Task: estimate the transition-state theory on RPBE with PBEsol's prefactor result for an isolated Al adatom at a close-packed step edge of Rh(100) (remark: the same calculation in r2SCAN+rVV10 missed its lab check on barriers).
Answer: rate per path of hopping along the step's foot (25 °C) 180 s⁻¹, rate per path of hopping along the step's foot (100 °C) 24000 s⁻¹, rate per path of hopping along the step's foot (250 °C) 6.5e+06 s⁻¹ and rate per path of hopping along the step's foot (400 °C) 1.4e+08 s⁻¹

Q: What does transition-state theory on PBEsol give for a single bismuth adatom at the B-type step edge, with its triangular microfacet, on titanium (0001) (remark: the same calculation in r2SCAN+rVV10 missed its lab check on barriers)?
A: The rate per path of hopping along the step's foot (25 °C) is 4.7e+10 s⁻¹.

Q: What does transition-state theory on r2SCAN+rVV10 give for an isolated Au adatom at a close-packed step edge of Al(100) (remark: this method missed its lab check on barriers)?
A: The rate per path of hopping along the step's foot (25 °C) is 610 s⁻¹, the rate per path of hopping along the step's foot (100 °C) is 53000 s⁻¹, the rate per path of hopping along the step's foot (250 °C) is 8.6e+06 s⁻¹ and the rate per path of hopping along the step's foot (400 °C) is 1.4e+08 s⁻¹.

Task: estimate the transition-state theory on RPBE with r2SCAN+rVV10's prefactor result for a single Sn adatom at a close-packed step of Ag(100) (remark: the same calculation in r2SCAN+rVV10 missed its lab check on barriers).
Answer: rate per path of hopping along the step's foot (25 °C) 3e+07 s⁻¹, rate per path of hopping along the step's foot (100 °C) 2.9e+08 s⁻¹, rate per path of hopping along the step's foot (250 °C) 3.7e+09 s⁻¹ and rate per path of hopping along the step's foot (400 °C) 1.5e+10 s⁻¹

Task: estimate the transition-state theory on r2SCAN+rVV10 result for an isolated Bi adatom at the A-type step (square microfacet) of Au(111) (remark: this method missed its lab check on barriers).
Answer: rate per path of hopping along the step's foot (25 °C) 2900 s⁻¹, rate per path of hopping along the step's foot (100 °C) 180000 s⁻¹, rate per path of hopping along the step's foot (250 °C) 1.9e+07 s⁻¹ and rate per path of hopping along the step's foot (400 °C) 2.5e+08 s⁻¹

Task: estimate the transition-state theory on PBEsol with r2SCAN+rVV10's prefactor result for an isolated Zn adatom at the A-type step (square microfacet) of Os(0001) (remark: the same calculation in r2SCAN+rVV10 missed its lab check on barriers).
Answer: rate per path of hopping along the step's foot (25 °C) 490 s⁻¹, rate per path of hopping along the step's foot (100 °C) 50000 s⁻¹, rate per path of hopping along the step's foot (250 °C) 9.5e+06 s⁻¹ and rate per path of hopping along the step's foot (400 °C) 1.8e+08 s⁻¹

Task: estimate the transition-state theory on r2SCAN+rVV10 result for an isolated W adatom at a close-packed step edge of Ir(100) (remark: this method missed its lab check on barriers; the adatom is metastable, as it's lower once it enters or rearranges the surface).
Answer: rate per path of hopping along the step's foot (25 °C) 7.4e-10 s⁻¹, rate per path of hopping along the step's foot (100 °C) 1.7e-05 s⁻¹, rate per path of hopping along the step's foot (250 °C) 1.6 s⁻¹ and rate per path of hopping along the step's foot (400 °C) 930 s⁻¹

Task: estimate the transition-state theory on r2SCAN+rVV10 with PBEsol's prefactor result for a single antimony adatom at the B-type step edge, with its triangular microfacet, on ruthenium (0001) (remark: this method missed its lab check on barriers; the program warned about an electronic state; the slab's magnetism may be an artefact).
Answer: rate per path of hopping along the step's foot (25 °C) 3400 s⁻¹, rate per path of hopping along the step's foot (100 °C) 190000 s⁻¹, rate per path of hopping along the step's foot (250 °C) 1.8e+07 s⁻¹ and rate per path of hopping along the step's foot (400 °C) 2.3e+08 s⁻¹

Task: estimate the transition-state theory on r2SCAN+rVV10 with PBEsol's prefactor result for a single zinc adatom at the B-type step edge, with its triangular microfacet, on hafnium (0001) (remark: this method missed its lab check on barriers; the slab's magnetism may be an artefact).
Answer: rate per path of hopping along the step's foot (25 °C) 2600 s⁻¹, rate per path of hopping along the step's foot (100 °C) 160000 s⁻¹, rate per path of hopping along the step's foot (250 °C) 1.7e+07 s⁻¹ and rate per path of hopping along the step's foot (400 °C) 2.3e+08 s⁻¹

Task: estimate the transition-state theory on r2SCAN+rVV10 with PBEsol's prefactor result for an isolated Ir adatom at the A-type step (square microfacet) of Pd(111) (remark: this method missed its lab check on barriers; the adatom is metastable, as it's lower once it enters or rearranges the surface; functionals disagree on its spin; the slab's magnetism may be an artefact).
Answer: rate per path of hopping along the step's foot (25 °C) 2.6 s⁻¹, rate per path of hopping along the step's foot (100 °C) 710 s⁻¹, rate per path of hopping along the step's foot (250 °C) 420000 s⁻¹ and rate per path of hopping along the step's foot (400 °C) 1.4e+07 s⁻¹

Q: What does transition-state theory on r2SCAN+rVV10 with RPBE's prefactor give for an isolated Rh adatom at the A-type step (square microfacet) of Ni(111) (remark: this method missed its lab check on barriers)?
A: The rate per path of hopping along the step's foot (25 °C) is 540 s⁻¹, the rate per path of hopping along the step's foot (100 °C) is 50000 s⁻¹, the rate per path of hopping along the step's foot (250 °C) is 8.9e+06 s⁻¹ and the rate per path of hopping along the step's foot (400 °C) is 1.6e+08 s⁻¹.

Q: What does transition-state theory on PBEsol with r2SCAN+rVV10's prefactor give for a single Hf adatom at an A step (with a square microfacet) of Re(0001) (remark: the same calculation in r2SCAN+rVV10 missed its lab check on barriers)?
A: The rate per path of hopping along the step's foot (25 °C) is 1.5e+08 s⁻¹, the rate per path of hopping along the step's foot (100 °C) is 9.8e+08 s⁻¹, the rate per path of hopping along the step's foot (250 °C) is 8.4e+09 s⁻¹ and the rate per path of hopping along the step's foot (400 °C) is 2.7e+10 s⁻¹.